First-principles data

gaseous AlMe2(OAc)⁻, doublet, anion of: (acetato)dimethylaluminium; ωB97X-D3(BJ) (remark: the ion is at best metastable); q_Hirshfeld(Al): 0.50 e; sum of Hirshfeld atomic charges within each CH3 ligand: -0.31 e; Hirshfeld charge on the acetato ligand: -0.88 e; Al Hirshfeld spin population: 0.04; spin population (Hirshfeld) of each Me ligand: 0; Hirshfeld spin population on the acetato ligand: 0.95
Zr adatom on Al-terminated D023 Al3Zr(112), unreconstructed, termination with the lowest surface energy; RPBE + transition-state theory with r²SCAN vibrations (remark: the same calculation in r2SCAN missed its lab check on pure metals' adatoms; uses lower magnetic states in which it wasn't relaxed); base-10 logarithm of the defect diffusion coefficient (cm²/s) parallel to [-110] at 300 °C: -8.8; log10(δD_s / cm³ s⁻¹) at 100 °C along [-110], stoichiometric crystal: -42.6; log10(δD_s / cm³ s⁻¹) at 300 °C along [-110], stoichiometric crystal: -31.3; log10(δD_s / cm³ s⁻¹) at 400 °C along [-110], stoichiometric crystal: -28.2
gas-phase dissociative ionization e⁻ + LaCl3(NHMe2) → LaCl2(NHMe2)⁺ + Cl + 2 e⁻; B2GP-PLYP-D3(BJ)//ωB97X-D3(BJ) (remark: not checked against measurements); thermochemical threshold Eth(0 K): 10.69 eV
Ga1 In1 O4 Zn1 (#10), F_{i}–F_{i}, Ga and Zn ordered in rows, charge -1, spin 1/2, about Cs symmetry, nucleus: Zn with 6 O at 2.00 to 2.29 Å, 2.24 Å from the atom with the most spin; HSE06 (remark: this charge is never the stable one); spin density integrated over the atom's Voronoi cell: 0.006 electrons; PAW-sphere s spin population of the atom: -0.005 electrons; PAW-sphere p spin population of the atom: -0.004 electrons; d-projected spin magnetization within the atom's PAW sphere: 0.014 electrons
bare Pt(111) surface, one impact of a neutral 6.8 eV Xe atom, impact at 30° to the surface normal on a slab at 0 K, incoming line at perpendicular distances of 0.85 and 1.93 Å from two uppermost Pt atoms, depth positive below the highest host atom and negative above; r²SCAN molecular dynamics (remark: one trajectory, not a mean); projectile depth d(t = 160.5 fs): -1.97 angstrom; projectile depth d(t = 196.5 fs): -2.52 angstrom; projectile depth d(t = 232.5 fs): -3.10 angstrom; projectile depth d(t = 268.5 fs): -3.68 angstrom; projectile depth d(t = 304.5 fs): -4.25 angstrom
c-Si, Y_{Si} center, charge 0, spin 1/2, about C1 symmetry, nucleus: Si with 4 Si at 2.36 to 2.37 Å, 3.07 Å from the atom with the most spin, mean of 2 alike; DD-PBE0 on HSE06 geometries (remark: sensitive to the k-mesh); spin density integrated over the atom's Voronoi cell: 0.023 electrons
breakdown of Al(CH3)I already adsorbed on Al/Sc-terminated Al3Sc(111) into AlI* and CH3*; rev-vdW-DF2 (remark: this method missed its lab check); activation energy (Ea) relative to the adsorbed reactant state: 1.18 eV
gaseous N(CH3)3, 10 Pa partial pressure, N2 buffer gas at 100 Pa; unimolecular rate theory on CCSD(T)//PBE0-D3(BJ) (remark: the same calculation in ωB97M-V missed its lab check on main-group rates); log10 of the upper limit to the total single-step unimolecular decomposition rate in s⁻¹ at 100 °C: -25.9; log10 of the upper limit to the total single-step unimolecular decomposition rate in s⁻¹ at 200 °C: -16.3; log10 of the upper limit to the total single-step unimolecular decomposition rate in s⁻¹ at 300 °C: -10.0; log10 of the upper limit to the total single-step unimolecular decomposition rate in s⁻¹ at 400 °C: -5.7; lower-limit temperature for total one-step unimolecular decomposition at 0.01 s⁻¹: 520 °C
isolated slab with 8 metal-atom layers built from bulk P42/nmc ZrO2 in the (100) orientation, each surface loses 3 O per 37 Å² cell and gains 2 F per O lost, hkl referred to a 3.6 × 3.6 × 5.2 Å cell; r²SCAN+rVV10 (remark: not checked against measurements; it may have no barrier to the lower form; only metastable); average bond length in cation layer 1 from the surface with the higher vacuum level: 2.062 angstrom; average bond length in cation layer 2 from the surface with the higher vacuum level: 2.156 angstrom; average bond length in cation layer 3 from the surface with the higher vacuum level: 2.153 angstrom; average bond length in cation layer 4 from the surface with the higher vacuum level: 2.161 angstrom; average bond length in cation layer 5 from the surface with the higher vacuum level: 2.163 angstrom; average bond length in cation layer 6 from the surface with the higher vacuum level: 2.176 angstrom
layered hexagonal (held flat) Al0.67Sc0.33N with Ti on 2.08% of the cation sites and C on 2.08% of the anion sites, stress-free, one quasi-random Al31Sc16TiCN47 cell; r²SCAN+rVV10 (remark: the same calculation in HSE06 missed its lab check); theoretical bandgap (counting any defect levels): 1.6 eV
N1 Nb2 (#162), solute Ag atoms, element-rich limits at μi = μi(pure element) or where a vacancy formation energy reaches zero, other compounds neglected; optB86b-vdW on r²SCAN geometries (remark: not checked against measurements); equilibrium Ea for interstitial diffusion from the ground-state site, Nb-rich: 4.53 eV; equilibrium Ea for interstitial diffusion from the ground-state site, N-rich: 6.10 eV
aqueous half-reaction [VO2Cl(OH)]⁻ + H2O + e⁻ ⇌ [VOCl(OH)3]²⁻; LC-ωPBE-D3(BJ)/SMD//B3LYP-D4 with no outer waters and a literature proton hydration energy (remark: the same calculation in ωB97M-V/SMD missed its lab check; the method's mean absolute error on like measurements is 0.44 V); standard reduction potential on the SHE scale: -0.24 V
clean Si0.5Ge0.5(001)-2×1, band of the Si-Ge stretch of GeH3 bonded to Si (mixed with the motion of the slab's own bonds; one mode per cell) at the reacting site after the step GeH4(g) → GeH3* + H* (at the two atoms of one dimer (bare Si and bare Si)), 2.5 nm² per periodic cell; PBEsol (remark: the product may have lower forms); band position (harmonic approximation): 406 cm⁻¹
alpha-Al2O3 (R-3c), Cl on O's site; HSE06 (remark: this charge state isn't settled); r_min(Cl–Al), charge state q = +1: 2.13 angstrom; Cl off-site displacement, q = +1: 0.15 angstrom; r_min(Cl–Al), charge state q = -1: 2.13 angstrom; Cl off-site displacement, q = -1: 0.16 angstrom
Ru (#194), Ag substituting for Ru at the basal ⟨a⟩ edge dislocation, dislocation with 1/3⟨11-20⟩ Burgers vector on the (0001) slip plane, line parallel to ⟨1-100⟩, supercell length 9.3 Å per defect along the line; PBEsol (remark: the same calculation in r2SCAN missed its lab check in other metals); segregation energy to the dislocation, sign chosen so that positive means attraction: 1.53 eV
cubic BAs (F-43m), O on As's site; DD-RSH-CAM (remark: this method missed its lab check on levels); full width at half maximum of the emission band at 300 K for hole capture at charge -1: 0.24 eV